polar orthorhombic (Pca21) Hf0.5Zr0.5O2 with N on 3.12% of the anion sites and F on 3.12% of the anion sites, stress-free, one quasi-random Hf16Zr16O60N2F2 cell, uniform polarization reversal with the polar and spacer layers swapping roles / DFT (PBEsol) (remark: not checked against measurements) / ΔEsw (switching barrier): 75.6 meV per formula unit / energy difference between the reversed and initial states at fixed dopant positions: 49.9 meV per formula unit / spontaneous polarization Ps (half the switched charge along c): 50.3 μC/cm2
polar orthorhombic HfO2 (space group 29) with cation-site Ag at 6.25% and compensating O vacancies on 4.69% of the O sublattice, stress-free, one quasi-random Hf30Ag2O61 cell, uniform polarization reversal with oxygen crossing the cation planes, through Pbcm / DFT (PBEsol) (remark: not checked against measurements) / ΔEsw (switching barrier): 175.4 meV per formula unit / energy difference between the reversed and initial states at fixed dopant positions: 18.1 meV per formula unit / spontaneous polarization Ps (half the switched charge along c): 64.6 μC/cm2
polar orthorhombic HfO2 (space group 29) with cation-site Sc at 12.5% and compensating O vacancies on 3.12% of the O sublattice, (111) film at +2% biaxial strain, one quasi-random Hf28Sc4O62 cell, lowest unconstrained path found for polarization reversal in 32 formula units / DFT (PBEsol) (remark: not checked against measurements; the path passes a structure below both polar states) / ΔEsw (switching barrier): 6.2 meV per formula unit
polar orthorhombic ZrO2 (Pca2₁) with N on 3.12% of anion sites, charge-compensated by vacancies on 1.56% of O sites, (001) film at +2% biaxial strain, Zr32O61N2 cell, uniform polarization reversal through the tetragonal structure / r2SCAN+rVV10 (remark: not checked against measurements; the path passes a structure below both polar states; the tetragonal structure is distorted) / ΔEsw (switching barrier): 25.3 meV per formula unit
polar orthorhombic HfO2 with Ti substituting for 6.25% of the cations, (111) film at -2% biaxial strain, one quasi-random Hf30Ti2O64 cell, lowest unconstrained path found for polarization reversal in 32 formula units / r2SCAN+rVV10 (remark: not checked against measurements) / ΔEsw (switching barrier): 26.6 meV per formula unit
polar orthorhombic HfO2 with Ti substituting for 12.5% of the cations, (111) film at -2% biaxial strain, one quasi-random Hf28Ti4O64 cell, uniform polarization reversal through the tetragonal structure / DFT-LDA (remark: not checked against measurements; the tetragonal structure is distorted) / ΔEsw (switching barrier): 58.5 meV per formula unit / energy difference between the reversed and initial states at fixed dopant positions: -2.5 meV per formula unit / spontaneous polarization Ps (half the switched charge along c): 62.9 μC/cm2
polar orthorhombic ZrO2 (Pca2₁) with C on 1.56% of anion sites, charge-compensated by vacancies on 1.56% of O sites, stress-free, Zr32CO62 cell, lowest unconstrained path found for polarization reversal in 32 formula units / DFT-LDA (remark: not checked against measurements; its saddle is one of uniform reversal) / ΔEsw (switching barrier): 9.8 meV per formula unit
gallium- and gadolinium-codoped wurtzite AlN, with 12.5% and 12.5% of cation sites occupied, respectively, stress-free, one quasi-random Al36Ga6Gd6N48 cell, uniform polarization reversal through the layered hexagonal structure / HSE06 on r2SCAN+rVV10 geometries (remark: not checked against measurements) / ΔEsw (switching barrier): 263.4 meV per formula unit
Pca2₁ Hf0.5Zr0.5O2 with Sc on 12.5% and W on 6.25% of the cation sites, stress-free, one quasi-random Hf13Zr13Sc4W2O64 cell, uniform polarization reversal with oxygen crossing the cation planes, through Pbcm / HSE06 on r2SCAN+rVV10 geometries (remark: not checked against measurements) / ΔEsw (switching barrier): 193.4 meV per formula unit
indium- and yttrium-codoped wurtzite AlN, with 12.5% and 12.5% of cation sites occupied, respectively, stress-free, one quasi-random Al36In6Y6N48 cell, uniform polarization reversal through the layered hexagonal structure / DFT-LDA (remark: not checked against measurements) / ΔEsw (switching barrier): 217.5 meV per formula unit / energy difference between the reversed and initial states at fixed dopant positions: 0.7 meV per formula unit / spontaneous polarization Ps (half the switched charge along c): 122.4 μC/cm2
polar orthorhombic Hf0.75Zr0.25O2 with Ge substituting for 3.12% of the cations, stress-free, one quasi-random Hf23Zr8GeO64 cell, uniform polarization reversal with oxygen crossing the cation planes, through Pbcm / HSE06 on r2SCAN+rVV10 geometries (remark: not checked against measurements) / ΔEsw (switching barrier): 194.1 meV per formula unit
polar orthorhombic (Pca21) Hf0.5Zr0.5O2 with Pr on 6.25% of the cation sites and compensating vacancies on 1.56% of the O sites, stress-free, one quasi-random Hf15Zr15Pr2O63 cell, uniform polarization reversal with oxygen crossing the cation planes, through Pbcm / r2SCAN meta-GGA (remark: not checked against measurements) / ΔEsw (switching barrier): 147.4 meV per formula unit / energy difference between the reversed and initial states at fixed dopant positions: 5.5 meV per formula unit / spontaneous polarization Ps (half the switched charge along c): 66.8 μC/cm2
polar orthorhombic HfO2 (space group 29) with cation-site Gd at 12.5% and compensating O vacancies on 3.12% of the O sublattice, (111) film at +2% biaxial strain, one quasi-random Hf28Gd4O62 cell, uniform polarization reversal with oxygen crossing the cation planes, through Pbcm / HSE06 on r2SCAN+rVV10 geometries (remark: not checked against measurements) / ΔEsw (switching barrier): 214.0 meV per formula unit
wurtzite Al0.75Sc0.25N co-doped with Be on 2.08% of cation sites and O on 2.08% of anion sites, stress-free, one quasi-random Al35Sc12BeN47O cell, uniform polarization reversal through the layered hexagonal structure / DFT (PBEsol) (remark: not checked against measurements) / ΔEsw (switching barrier): 87.0 meV per formula unit / energy difference between the reversed and initial states at fixed dopant positions: 4.3 meV per formula unit / spontaneous polarization Ps (half the switched charge along c): 114.4 μC/cm2
wz-AlN containing Mg and Hf at overall cation-site fractions of 25% and 25%, with both dopants limited to every other (0001) cation layer, stress-free, Al24Mg12Hf12N48 cell, lowest unconstrained path found for polarization reversal in 48 formula units / r2SCAN+rVV10 (remark: not checked against measurements) / ΔEsw (switching barrier): 37.4 meV per formula unit
polar orthorhombic HfO2 (space group 29) with cation-site Gd at 6.25% and compensating O vacancies on 1.56% of the O sublattice, (001) film at -2% biaxial strain, one quasi-random Hf30Gd2O63 cell, uniform polarization reversal with oxygen crossing the cation planes, through Pbcm / HSE06 on r2SCAN+rVV10 geometries (remark: not checked against measurements) / ΔEsw (switching barrier): 160.1 meV per formula unit
calcium- and zirconium-codoped wurtzite GaN, with 16.7% and 16.7% of cation sites occupied, respectively, (0001) film at +2% biaxial strain, one quasi-random Ga32Ca8Zr8N48 cell, uniform polarization reversal through the layered hexagonal structure / DFT (PBEsol) (remark: not checked against measurements) / ΔEsw (switching barrier): 224.3 meV per formula unit / energy difference between the reversed and initial states at fixed dopant positions: -2.6 meV per formula unit / spontaneous polarization Ps (half the switched charge along c): 102.8 μC/cm2
magnesium- and germanium-codoped wurtzite GaN, with 4.17% and 4.17% of cation sites occupied, respectively, stress-free, one quasi-random Ga44Mg2Ge2N48 cell, uniform polarization reversal through the layered hexagonal structure / r2SCAN meta-GGA (remark: not checked against measurements) / ΔEsw (switching barrier): 475.3 meV per formula unit / energy difference between the reversed and initial states at fixed dopant positions: 0.5 meV per formula unit / spontaneous polarization Ps (half the switched charge along c): 133.1 μC/cm2
Pca2₁ Hf0.5Zr0.5O2 with Mg on 6.25% and Nb on 12.5% of the cation sites, stress-free, one quasi-random Hf13Zr13Nb4Mg2O64 cell, uniform polarization reversal with the polar and spacer layers swapping roles / r2SCAN+rVV10 (remark: not checked against measurements) / ΔEsw (switching barrier): 49.6 meV per formula unit / energy difference between the reversed and initial states at fixed dopant positions: 1.4 meV per formula unit / spontaneous polarization Ps (half the switched charge along c): 53.4 μC/cm2
wurtzite ZnO doped with La (4.17% of cation sites), charge-compensated by cation vacancies (2.08% of cation sites), stress-free, one quasi-random Zn45La2O48 cell, uniform polarization reversal through the layered hexagonal structure / r2SCAN+rVV10 (remark: not checked against measurements) / ΔEsw (switching barrier): 116.4 meV per formula unit / energy difference between the reversed and initial states at fixed dopant positions: 0.2 meV per formula unit / spontaneous polarization Ps (half the switched charge along c): 84.9 μC/cm2
Pca2₁ ZrO2 with La on 12.5% and Mo on 6.25% of the cation sites, stress-free, one quasi-random Zr26La4Mo2O64 cell, uniform polarization reversal with oxygen crossing the cation planes, through Pbcm / HSE06 on r2SCAN+rVV10 geometries (remark: not checked against measurements) / ΔEsw (switching barrier): 176.3 meV per formula unit
polar orthorhombic (Pca21) HfO2 with Ba on 6.25% of the cation sites and Nb on 12.5% of the cation sites, stress-free, one quasi-random Hf26Nb4Ba2O64 cell, uniform polarization reversal through the tetragonal structure / r2SCAN meta-GGA (remark: not checked against measurements) / ΔEsw (switching barrier): 43.7 meV per formula unit / energy difference between the reversed and initial states at fixed dopant positions: -23.7 meV per formula unit / spontaneous polarization Ps (half the switched charge along c): 50.1 μC/cm2
wurtzite AlN:Mg,Hf (12.5 cation% Mg, 12.5 cation% Hf, substituted as whole cation columns along c), stress-free, Al36Mg6Hf6N48 cell, lowest unconstrained path found for polarization reversal in 48 formula units / r2SCAN+rVV10 (remark: not checked against measurements) / ΔEsw (switching barrier): 74.3 meV per formula unit
ZrO2:N,F in the polar Pca21 orthorhombic phase, 1.56% N and 1.56% F anion-site substitution, stress-free, Zr32O62NF cell, lowest unconstrained path found for polarization reversal in 32 formula units / r2SCAN meta-GGA (remark: not checked against measurements; its saddle is one of uniform reversal) / ΔEsw (switching barrier): 41.1 meV per formula unit